crystal  symmetry  case  functional  work function [eV]
HfTiNi2  P21/m  (100) surface, 4.7 Å film  hybrid DFT (HSE06)  3.98
Hf6 Sn2 Zn1  -  (10-10)-oriented film, thickness t ≈ 13 Å (ordered-cell indices)  vdW-DF3-opt2  4.31